Calculated properties

formula; space group; theory; result
Cs2LiGdI6; Fm-3m, no. 225; r²SCAN+rVV10; "principal EFG component Vzz at the Cs site 0.00 ×10²¹ V/m²; principal EFG component Vzz at the Li site 0.00 ×10²¹ V/m²; principal EFG component Vzz at the Gd site 0.00 ×10²¹ V/m²; principal EFG component Vzz at the I site 14.4 ×10²¹ V/m²; EFG asymmetry (I) 0.00; I quadrupolar coupling constant CQ (absolute value) 240 MHz"
Ir2Al9; P21/c; r2SCAN; product of resistivity and electron mean free path along the least favourable axis 41.7 ×10⁻¹⁶ Ω m²
C11H9CeN2O7; P-1, no. 2; r²SCAN+rVV10; net spin moment 0.0 μB per atom
Sr3MgAl8; R3m; r2SCAN; "interband ε2 at 0.5 eV 86; interband ε2 at 0.75 eV 53; interband ε2 at 1 eV 38; interband ε2 at 1.25 eV 30; interband ε2 at 1.5 eV 24; interband ε2 at 2 eV 19"
Sr2ZnRhO6; P21/c, no. 14; HSE06; calculated min. direct gap 1.21 eV
AgGeNbO5; C2/c, no. 15; r2SCAN; "per-atom electron population of the occupied Nb(4d) states 2.5; VBM-referenced center of mass of the occupied Nb 4d partial DOS -4.79 eV; per-atom electron population of the occupied O(2p) states 5.0; VBM-referenced center of mass of the occupied O 2p partial DOS -3.44 eV"
Cs2Pd(NO2)2Cl2; P-1, no. 2; r2SCAN; "effective mass of electrons at an angle of 20° to the crystallographic b axis 1.4 m_e; effective mass of electrons at an angle of 25° to the normal of the (100) plane 5.1 m_e; effective mass of electrons at an angle of 25° to [1−11] 11 m_e"
VMoRhIr; Pmmm; r2SCAN; density of states at the Fermi level with spin-orbit coupling 0.79 per eV per atom